| compound | symmetry | system | theory | remark | result | experimental value |
|---|---|---|---|---|---|---|
| (110) La3ZnIn2 surface | P4/mmm, no. 123 | 8.0-Å-thick slab | HSE03+SOC | - | calculated band gap 0.00 eV | - |
| Ti3Nb13 | Amm2, no. 38 | Sn_Nb (site 3 of 7), 1 of 26 replaced | PBEsol | - | N(E) within ~0.4 eV of EF 1.355 states/eV per atom | - |
| (10-10) BaTaSe3 surface | P6_3/mmc, no. 194 | 12.3-Å-thick slab | r2SCAN | - | surface energy γ 0.22 J/m² | - |
| LaYMg4Cd2 | P4/mmm, no. 123 | - | PBEsol | - | atomic volume 23.3 A^3/atom | - |
| ZrNi2Si | P6_3/mmc, no. 194 | - | MACE-MPA-0 (machine-learned potential) | - | lowest Γ-point phonon frequency excluding acoustic modes (imaginary reported as negative) 129.3 cm-1 | - |
| (10-10) TaMoAs2 surface | P-3m1, no. 164 | 11.5-Å-thick slab | r²SCAN+SOC | - | electron work function 4.64 eV | - |
| HfPtPd2 | Cmcm | (001) surface, 6.9 Å film | LDA | - | N(E) within ~0.2 eV of EF 0.476 states/eV per atom | - |
| Mg2Sc2Pd | I4/mmm | (110) surface, 6.9 Å film | optB88-vdW | doubtful: it includes the strain energy of another functional's geometry | surface energy γ 1.19 J/m² | - |
| corundum-type Ti2O3 | - | - | RPA@r²SCAN | - | ΔEf -3.07 eV per atom | formation enthalpy -1520.8 kJ/mol (s-A (low-temperature), 298 K) |
| Sb6SeTe8 | C2/m, no. 12 | - | r²SCAN+D3(BJ) | - | atomic volume 32.2 A^3/atom | - |
| ZrAuAl2 | Cmcm, no. 63 | - | rMS-RPBEl | doubtful: it includes the strain energy of another functional's geometry | ΔEf -0.62 eV per atom | - |
| MnFe2Si | Fm-3m | Pd substituting for Si, 1 in 8 | PBEsol | - | substitution energy E_sub 2.90 eV | - |
| delafossite PdCoO2 | R-3m | Be substituting for Co, 1 in 7 | WC | - | N(E) within ~0.4 eV of EF 0.528 states/eV per atom | - |
| Cr3FeCo8 | Cm, no. 8 | - | PBEsol | - | N(E) within ~0.4 eV of EF 1.247 states/eV per atom; ΔH_mix relative to CrCo2 (Cmcm) and FeCo2 (Cmcm) -13.72 meV per atom | - |
| CaSc4Pd5 | - | thin (110)-oriented layer, thickness t ≈ 9 Å (ordered-cell indices) | r2SCAN | - | calculated band gap 0.00 eV | - |
| BeHg2S3 | Cmc21 | - | PBEsol | - | bulk elastic modulus 71 GPa | - |